According to PET-OMat-S (machine-learned potential), the (10-10) surface of TiCoGe (space group P63mc) (6.9 Å film) has a surface energy σ of 2.14 J m⁻².

At the DFT (PBEsol) level, the (110) face of Fe3RhCo2 (space group P4/mmm) (film thickness 6.0 Å) shows a surface energy σ of 2.51 J m⁻².